Computed values

[DFT-r2SCAN] Bi2Sb2STe5, neutral tellurium monovacancy (V_Te) (site 3 of 5) in a sheet, 20-atom cell, μi = μi(pure element): formation energy = 1.33 eV
[DFT-r2SCAN] NbTi5C6 (P2/m), neutral niobium-on-titanium antisite defect (Nb_Ti) (site 2 of 3), 24-atom cell, μi = μi(pure element): formation energy = 0.58 eV